Calculated properties

MgMo2O4 (space group Fd-3m) by DFT (LDA) (remark: doubtful: it includes the strain energy of another functional's geometry) -> formation energy -2.19 eV/atom
Al8Ge (space group I4/mmm) by DFT-r2SCAN -> formation energy 0.07 eV/atom